Q: What does r2SCAN with the gap of HSE06, with independent particles give for Ag₂GaBSe₄ (I-4, #82)?
A: The film's extinction coefficient k at 248 nm is 1.39 and the film's refractive index n at 248 nm is 2.88.

Task: estimate the r2SCAN+rVV10 with the gap of HSE06, with independent particles result for bismuth oxytelluride (I4/mmm, #139).
Answer: film's extinction coefficient k at 248 nm 2.95 and film's refractive index n at 248 nm 2.15

Q: What does r2SCAN with the gap of HSE06, with independent particles give for Pt₃P₃S₃Cl (Cc, #9)?
A: The film's extinction coefficient k at 248 nm is 1.82 and the film's refractive index n at 248 nm is 2.74.

Q: What does r2SCAN+rVV10 with the gap of HSE06, with independent particles give for defect chalcopyrite zinc gallium selenide (I-4, #82)?
A: The film's extinction coefficient k at 248 nm is 1.11 and the film's refractive index n at 248 nm is 3.23.

Q: What does r2SCAN with the gap of HSE06, with independent particles give for Sr₄Ca₅MgTe₁₀ (R-3m, #166)?
A: The film's extinction coefficient k at 248 nm is 1.61 and the film's refractive index n at 248 nm is 2.82.

Task: estimate the r2SCAN+rVV10 with the gap of HSE06, with independent particles result for LiGaTe2 (Pna21).
Answer: film's extinction coefficient k at 248 nm 1.53 and film's refractive index n at 248 nm 2.92

Q: What does r2SCAN with the gap of HSE06, with independent particles give for ordered MgHf₀.₅Ti₀.₅N₂ (R-3m, #166)?
A: The film's extinction coefficient k at 248 nm is 1.30 and the film's refractive index n at 248 nm is 2.72.

Q: What does r2SCAN with the gap of HSE06, with independent particles give for LiTaN₂ (I-42d, #122)?
A: The film's extinction coefficient k at 248 nm is 0.86 and the film's refractive index n at 248 nm is 3.12.

Q: What does r2SCAN+U with the gap of HSE06, with independent particles give for cadmium metavanadate (C2/m, #12)?
A: The film's extinction coefficient k at 248 nm is 0.79 and the film's refractive index n at 248 nm is 2.83.

Task: estimate the r2SCAN+rVV10 with the gap of HSE06, with independent particles result for tetragonal bismuth oxyiodide.
Answer: film's extinction coefficient k at 248 nm 1.78 and film's refractive index n at 248 nm 3.53

Task: estimate the r2SCAN+U with the gap of HSE06, with independent particles result for TiV₂O₇ (C2/c, #15).
Answer: film's extinction coefficient k at 248 nm 1.88 and film's refractive index n at 248 nm 2.74

Task: estimate the r2SCAN, with independent particles result for ordered Zr₀.₂₅Ti₀.₇₅Ta₄N₆ (P312, #149).
Answer: film's extinction coefficient k at 248 nm 1.63 and film's refractive index n at 248 nm 2.77

Task: estimate the r2SCAN with the gap of HSE06, with independent particles result for Ba₂BiAlTe₅ (Pnma, #62).
Answer: film's extinction coefficient k at 248 nm 2.13 and film's refractive index n at 248 nm 2.65

Task: estimate the r2SCAN+U with the gap of HSE06, with independent particles result for CuCoO2 (P63/mmc).
Answer: film's extinction coefficient k at 248 nm 1.70 and film's refractive index n at 248 nm 2.91

Task: estimate the r2SCAN+rVV10 with the gap of HSE06, with independent particles result for ordered NaIn₀.₇₅Al₀.₂₅Te₂ (Cc, #9).
Answer: film's extinction coefficient k at 248 nm 1.74 and film's refractive index n at 248 nm 2.88

Task: estimate the r2SCAN with the gap of HSE06, with independent particles result for Ga4OSe4 (P2/m).
Answer: film's extinction coefficient k at 248 nm 1.23 and film's refractive index n at 248 nm 3.01

Task: estimate the r2SCAN, with independent particles result for ordered Zr₀.₇₅Ti₀.₂₅Ta₄N₆ (C2/m, #12).
Answer: film's extinction coefficient k at 248 nm 1.19 and film's refractive index n at 248 nm 2.62

Q: What does r2SCAN+rVV10 with the gap of HSE06, with independent particles give for Na3GaP2 (Ibam)?
A: The film's extinction coefficient k at 248 nm is 2.01 and the film's refractive index n at 248 nm is 2.58.

Q: What does r2SCAN, with independent particles give for Zr7Al6C11 (R-3m)?
A: The film's extinction coefficient k at 248 nm is 1.62 and the film's refractive index n at 248 nm is 2.76.

Task: estimate the r2SCAN+rVV10 with the gap of HSE06, with independent particles result for NaInTe2 (I4/mcm).
Answer: film's extinction coefficient k at 248 nm 1.98 and film's refractive index n at 248 nm 2.70

Q: What does r2SCAN with the gap of HSE06, with independent particles give for AgBiTi2O6 (R3)?
A: The film's extinction coefficient k at 248 nm is 0.80 and the film's refractive index n at 248 nm is 3.03.

Task: estimate the r2SCAN with the gap of HSE06, with independent particles result for Bi₂Th₂O₆Se (Pnnm, #58).
Answer: film's extinction coefficient k at 248 nm 1.73 and film's refractive index n at 248 nm 2.66

Q: What does r2SCAN with the gap of HSE06, with independent particles give for Li₂AgIn₂AlTe₆ (I-42d, #122)?
A: The film's extinction coefficient k at 248 nm is 1.68 and the film's refractive index n at 248 nm is 2.75.

Task: estimate the r2SCAN with the gap of HSE06, with independent particles result for TlPbTiTaS₆ (P2₁/m, #11).
Answer: film's extinction coefficient k at 248 nm 1.86 and film's refractive index n at 248 nm 2.70

Q: What does r2SCAN with the gap of HSE06, with independent particles give for Ba2OsH6 (Fm-3m)?
A: The film's extinction coefficient k at 248 nm is 0.33 and the film's refractive index n at 248 nm is 2.64.

Task: estimate the r2SCAN with the gap of HSE06, with independent particles result for Ba2BiAlTe3Se2 (Pnma).
Answer: film's extinction coefficient k at 248 nm 1.72 and film's refractive index n at 248 nm 2.76

Q: What does r2SCAN with the gap of HSE06, with independent particles give for CaLaAgSe₂S (Cmcm, #63)?
A: The film's extinction coefficient k at 248 nm is 1.65 and the film's refractive index n at 248 nm is 2.71.

Q: What does r2SCAN+rVV10, with independent particles give for VCrB8 (P2/m)?
A: The film's extinction coefficient k at 248 nm is 2.17 and the film's refractive index n at 248 nm is 2.56.

Task: estimate the r2SCAN+U with the gap of HSE06, with independent particles result for VMoO₅F (P2₁, #4).
Answer: film's extinction coefficient k at 248 nm 1.37 and film's refractive index n at 248 nm 2.90

Task: estimate the r2SCAN with the gap of HSE06, with independent particles result for Pb₆ZrO₈ (P2₁/c, #14).
Answer: film's extinction coefficient k at 248 nm 1.78 and film's refractive index n at 248 nm 2.65

Task: estimate the r2SCAN, with independent particles result for Hf₂Zr₂Al₃C₆ (P6₃/mmc, #194).
Answer: film's extinction coefficient k at 248 nm 1.60 and film's refractive index n at 248 nm 2.72

Q: What does r2SCAN with the gap of HSE06, with independent particles give for Rb2Zn3Te4 (Ibam)?
A: The film's extinction coefficient k at 248 nm is 1.69 and the film's refractive index n at 248 nm is 2.79.